Substitutional P on the Ge site in zinc-blende GeSi was studied in DD-RSH-CAM (remark: a further charge may be stable; this method missed its lab check), where its highest stable charge equals 1 e and its lowest stable charge equals 0.00 e.
A C atom (in C6H14NSi; bonded to 3 H and Si; one of 2 alike) of the adsorbed product of the step O-H* + SiMe3(NC4H8) → O-SiMe2(NC4H8)* + CH4 on a-SiO$_2$ with OH coverage of 4.1 nm⁻² (coverage 0.69 per nm²) was studied in HSE06 ΔSCF on r²SCAN+rVV10 geometries (remark: its lab check passed, but had no case like this; one small patch, and a learned potential made the glass; the surface is metastable, as it has a lower form; the product may have lower forms), where its core-level C 1s binding energy (from the vacuum level of the adsorbate-free surface, calibrated to one measured line) equals 289.94 eV.
the RhH⁻ + Cl dissociation channel of electron attachment to an isolated RhHCl molecule was studied in r²SCAN-D4//ωB97X-D3(BJ) (remark: not checked against measurements), where its thermochemical threshold energy at 0 K equals 2.39 eV.
Niobium-on-silicon-site plus silicon monovacancy pair in NbSi$_2$ in P6$_2$22 was studied in GGA-PBEsol (remark: not checked against measurements), where its binding energy (positive if they attract) (Si vacancy and Nb on Si's site) equals 1.52 eV.
wurtzite BaO (stress-free) was studied in r²SCAN+rVV10 (remark: not checked against measurements; the wurtzite cell's phonons weren't tested), where its energy relative to the rock-salt phase equals 135.4 meV per formula unit.
Within optB86b-vdW on r²SCAN geometries, substitutional Ru on the Ta site in N$_2$TaTi in I4$_1$/amd (an ordered alloy) (remark: not checked against measurements) is found to have a solution energy (against bulk Ru and bulk Ta) of 3.47 eV.
the Cl + Lu system (two neutral atoms in free space) (lowest electronic state found, spin-unrestricted) was studied in scalar-relativistic Hartree-Fock (remark: unlike r2SCAN's), where its net number of unpaired spins (1 Å apart) equals 4, its net number of unpaired spins (1.1 Å apart) equals 4 and its net number of unpaired spins (1.2 Å apart) equals 4.
wurtzite Al$_{0.75}$Sc$_{0.25}$N(0001) sandwiched between short-circuited B-terminated TiB$_2$(0001) electrodes (8 cation planes thick, ordered alloy with zigzag chains of the rarer cation, AlB2-type TiB2 strained to fit the film, abrupt single-domain model) was studied in TASK on r²SCAN+rVV10 geometries (remark: not checked against measurements; the electrode is strained by up to 6.8%), where its out-of-plane electric field in the film (negative if it opposes the polarization) equals 8.1 MV/cm.
the reaction Ti(NH2)Cl2* → Ti(HCl)(NH)Cl* on N/Ti-terminated TiN(100) was studied in rev-vdW-DF2, where its N-H distance in the transition state (breaking bond) equals 3.19 Å, its Cl-H distance in the transition state (forming bond) equals 1.30 Å, its magnitude of the transition state's imaginary frequency (rigid slab) equals 211 cm-1, its net Bader charge on the adsorbate in the transition state equals -0.27 e and its zero-point correction to the forward barrier equals -0.16 eV.
Within HSE, interstitial O$_2$ in amorphous Ga-Zn-O (Ga:Zn = 1:5) (at a site beside a void where it rests at charge 0 as a triplet O2 molecule, with O bonded to Zn at 2.40 Å, and O bonded to no metal, Fermi level at the conduction band minimum, against O2 gas) (remark: a learned potential made the glass; not checked against measurements, and a related check on crystals missed; without dispersion; one site in one model) is found to have a formation energy (charge 0) of 0.92 eV, a formation energy (charge -1) of -0.22 eV and a formation energy (charge -2) of -0.98 eV.
An F atom (in F3Si; bonded to Si; one of 3 alike) of reacted SiF4 (split into F3Si (on Co) and F (on Si)) on bare CoSi2(111), ending in a Si-Co-Si trilayer (coverage 0.91 per nm²) was studied in r²SCAN ΔSCF on r²SCAN+rVV10 geometries (remark: its lab check passed, but had no case like this; other products may be lower), where its core-level F 1s binding energy (from the Fermi level, calibrated to one measured line) equals 685.07 eV.
Within TASK, an O vacancy with added NH near the a-SiO$_2$/a-InGaZnO$_4$ interface (6.4 Å into the amorphous InGaZnO4 from interface 1) (remark: one site in one model; shallow levels aren't counted; the passivant doesn't stay bonded at the defect; includes a wider rearrangement of the stack) is found to have a stable charge with the Fermi level at the VBM of amorphous InGaZnO4 of 4 e and a stable charge with the Fermi level at the CBM of amorphous InGaZnO4 of 0.00 e.
The band of the symmetric Si-C stretch of CH3 bonded to Si (mixed with the rock of CH3 bonded to Si; 2 modes per cell) at the reacting site after the step N-H* + SiMe3(NMe2) → N-SiMe2(NMe2)* + CH4 on β-Si3N4(0001) with 6.0 NH2 and 6.0 NH per nm² (1.5 nm² cell) was studied in r²SCAN+rVV10 (remark: such values missed their lab check in r2SCAN+rVV10; the product may have lower forms), where its harmonic wavenumber of the band's lowest mode equals 690 cm-1 and its harmonic wavenumber of the band's highest mode equals 702 cm-1.
the aqueous conversion of [BaF(H2O)7]⁺ (distorted dodecahedral, singlet) to [BaF(H2O)6]⁺ (capped trigonal prismatic, singlet) (balanced by liquid water) was studied in PBE0-D3(BJ)/SMD//B3LYP-D4 with no outer waters (remark: not checked against measurements), where its standard Gibbs energy change at 25 °C equals 12.9 kJ/mol.
Within vdW-DF2, SiH$_4$/c-TaN(100), clean surface, distorted (coverage 0.65 per nm², intact) (remark: distant slab atoms move, so it may depend on the cell's size; the thin slab distorts; the surface is metastable, as it has a lower form; at best metastable, as a reacted form is lower in r2SCAN+rVV10) is found to have a shortest bond from adsorbate H to surface Ta of 1.94 Å.
Within transition-state theory on ωB97M(2)//PBE0-D3(BJ), the gas-phase reaction Ge(OMe)2 → GeH(OMe) + HCHO (remark: not checked against measurements; the saddle lies below the separated products) is found to have a log10 of the high-pressure rate constant in s⁻¹ (200 °C) of -6.0, a log10 of the high-pressure rate constant in s⁻¹ (300 °C) of -2.6 and a log10 of the high-pressure rate constant in s⁻¹ (400 °C) of -0.2.